Calculated properties

cubic TiZr3O (Pm-3m, cubic) was studied in r2SCAN, where its mean density of states in a window of roughly ±0.4 eV centred on EF equals 0.827 states/eV per atom.
Within LDA, the (001) surface plane of rocksalt ScAs (8.1 Å film) is found to have a work function of 4.41 eV.
Within r2SCAN, Ag substituting for Cd in MgCdZn2O4 (P2/m) (1 in 4) is found to have a lattice parameter a of 5.362 Å, a lattice parameter b of 3.073 Å, a c of 5.412 Å, a mean distance between the dopant and its 6 nearest neighbours of 2.308 Å and a relative change in volume per atom of -0.348 %.
Within r²SCAN+D3(BJ), a neutral P vacancy (site 2 of 3) in In5Ga2P3Sb4 (Cm) (42-atom cell, from the pure elements) is found to have a formation energy E_f of 2.21 eV.